1. porous organosilicate glass (SiCOH) with a CH3:Si ratio of 2:3 (Si₂₇C₁₈O₄₅H₅₄ model), reaction Si-CH3 + HCl → Si-Cl + CH4 of one molecule with one Si-CH3 bond, pre-reaction complex at one representative 1.83 Å Si–C bond, attacked Si coordinated by 3 O and 1 C, leaving C by 3 H and 1 Si at 110°, 110° and 112° to that bond: r²SCAN+rVV10 (remark: the glass is a bond-switching model) distance from the attacked Si to the leaving C 1.83 Å, distance from the attacked Si to the molecule's Cl 4.80 Å, distance from the molecule's Cl to the transferred H 1.30 Å, distance from the leaving C to the transferred H 3.70 Å